DFT results

At the r2SCAN level, AlLa3O6 [Cmc2_1] shows an RMS atomic displacement (La, a axis, 298 K) of 0.073 Å, a u_rms(La) along b at 298 K of 0.075 Å, an rms displacement of La along c at 298 K of 0.071 Å, an RMS atomic displacement (Al, a axis, 298 K) of 0.077 Å, a u_rms(Al) along b at 298 K of 0.071 Å and an rms displacement of Al along c at 298 K of 0.063 Å. At the r²SCAN+SOC level, hole-type charge carriers in N3Sr2V [Cmce] shows a Seebeck coefficient at 600 K and a carrier concentration of 1e+18 cm⁻³ of 685 uV/K, a Seebeck coefficient at 600 K and a carrier concentration of 1e+19 cm⁻³ of 487 uV/K, a Seebeck coefficient at 600 K and a carrier concentration of 1e+20 cm⁻³ of 290 uV/K and a Seebeck coefficient at 600 K and a carrier concentration of 1e+21 cm⁻³ of 110 uV/K. At the r²SCAN+rVV10 level, InPSSe3 [P1] (absolute temperature 300 K) shows a κL of 2.3 W/(m K), a lattice thermal conductivity without isotope scattering of 2.3 W/(m K), a κ_lat (grain size 100 nm) of 1.5 W/(m K), a lattice thermal diffusivity (D_lat) of 1.6 mm²/s, a volumetric specific heat at constant volume of 1.40 MJ/(m³ K) and a specific-heat-weighted anharmonic phonon linewidth in percent of frequency of 1.4. At the r²SCAN+rVV10 level, CdSnAsP [R3m] (at 300 K) shows a median phonon mean free path for heat conduction of 180 nm, a median speed of heat-carrying phonons of 2.0 km s⁻¹ and a median heat-carrier lifetime of 95 ps. According to r2SCAN, CuLa3O6 [P2/m] (absolute temperature 600 K) has a cubic-to-harmonic force ratio in percent at classical thermal displacements of 21, a Γ_4ph as a percentage of Γ_total for heat-carrying phonons of 12 and a wave-like tunneling share of κL in percent of 15. According to r²SCAN+U and HSE06, CaInMo2O8 [I-4] has a static dielectric constant ε0 of 17.4. According to r2SCAN, Tb4MgIr [F-43m] has an electron–phonon coupling constant λ of 0.51, a percentage of the electron-phonon coupling constant λ from the three lowest branches of 14 %, a superconducting transition temperature neglecting 4f magnetic moments of 0.66 K, a superconducting transition temperature from an anisotropic calculation without 4f moments of 0.71 K, a Tc (McMillan, no 4f moments) of 0.77 K and an Allen–Dynes Tc neglecting 4f magnetic moments of 0.78 K. At the r2SCAN level, O8Pt3Sr2 [C2/m] shows a largest ωLO among the polar modes of 651 cm^-1. According to r²SCAN+U, ZnCo2O4 [Fd-3m] has a static dielectric constant ε0 of 8.9. According to r2SCAN, LiNO3 [R-3c] has an E above hull of 0.0 meV/atom, an energy of cohesion of 4.01 eV per atom and a density ρ of 2.42 g/cm³. Experiment gives LiNO3 (R-3c) a density of 2.38 g/cm³ (given as specific gravity). According to r2SCAN, F7RhSr2 [P2_1/c] (absolute temperature 300 K) has a median phonon mean free path for heat conduction of 12 nm, a median speed of heat-carrying phonons of 2.2 km s⁻¹ and a median heat-carrier lifetime of 4.5 ps. At the r²SCAN+rVV10 and r²SCAN level, S3SrTe [Pna2_1] shows a piezoelectric stress coefficient e33 maximized over crystal orientation of 0.53 C/m², a max. longitudinal piezo coefficient d of 17.4 pC/N, a largest piezoelectric shear constant d of 37.0 pC/N, a magnitude of the hydrostatic piezoelectric strain constant of 5.8 pC/N, a maximum longitudinal piezoelectric voltage coefficient of 132 mV m/N and a largest electromechanical coupling k_t² of 4.0 %.